{"compound": "reaction Ru(chd)(CO)3* + O* → Ru(cyclo[CH2CHCHCHCHCH])(CO)3* + OH* on Ru(10-11)", "system": "chd: 1,3-cyclohexadiene", "method": "optB88-vdW//rev-vdW-DF2", "remark": "the same calculation in rev-vdW-DF2 missed its lab check; a lower path, on which other bonds change too, may exist", "activation barrier from the separately adsorbed reactants [eV]": 1.62}
{"compound": "the reaction MoOF4* + B* → MoOF3* + BF* on Mo(110) precovered with 23.2 B per nm²", "system": "1.12 nm² cell", "method": "r²SCAN+rVV10//rev-vdW-DF2", "remark": "the same calculation in rev-vdW-DF2 missed its lab check on clean surfaces' barriers; the barrier may be too high, as the path starts above the reactants' lowest state; the barrier may be too low, as DFT didn't follow the whole path; DFT didn't follow the whole path", "activation barrier from the separately adsorbed reactants [eV]": 0.80}
{"compound": "step in which adsorbed CH2CH and adsorbed O react to give adsorbed C2H2 and adsorbed OH on Rh(111)", "method": "rev-vdW-DF2", "remark": "this method missed its lab check; a lower path, on which other bonds change too, may exist", "activation barrier from the separately adsorbed reactants [eV]": 1.15}
{"compound": "step in which adsorbed CH2CCHC and adsorbed O react to give adsorbed CHCCHC and adsorbed OH on Ir(111)", "method": "RPBE//rev-vdW-DF2", "remark": "a much lower path may exist", "activation barrier from the separately adsorbed reactants [eV]": 1.51}